Calculated properties

Task: estimate the DFT-HSE06 result for CsRbSi₄O₉ (P6₃).
Answer: calculated band gap 6.72 eV

Task: estimate the HSE06 with spin-orbit coupling where it matters, averaged at 300 K, over all directions result for MgHfN₂ (R-3m).
Answer: avg. m_h* at the HSE06 level 0.78 m0